Computed values

## diamond (carbon), Zn_i, zero net charge
r²SCAN results
d(Zn–C) to the closest C atom: 1.72 Å
Zn–C stretching force constant for the nearest C atom: 26.9 eV/Å²
Zn–C distance to the 2nd nearest C atom: 1.75 Å
k_stretch(Zn–C) for the 2nd closest C atom to Zn: 28.2 eV/Å²
distance from Zn to each of its 3rd to 4th closest C neighbors: 1.80 Å
radial force constant per pair for the 3rd to 4th shortest Zn–C distances: 21.5 eV/Å²

## 4H-silicon carbide, Zn_Si, polytype 4H, site Si(h), charge state 0, 2 unpaired e⁻
r²SCAN results
remark: rough, as its electronic state depends on the k-points
separation between zinc and its 4th closest neighboring carbon atom: 2.11 Å
spring constant along the line from zinc to the 4th closest carbon atom: 2.2 eV/Å²